Computed values

DFT-PBE gives CsRbGa2S4 (C2, monoclinic) a crystal density of 3.16 g/cm3, an E_compound − E_competing phases of 15 meV/atom and an E_coh per atom of 3.42 eV/atom.
DFT (r2SCAN) predicts that Hf2GeO2 (P-3m1, trigonal) has a G of 89 GPa and an elastic modulus (E) of 230 GPa.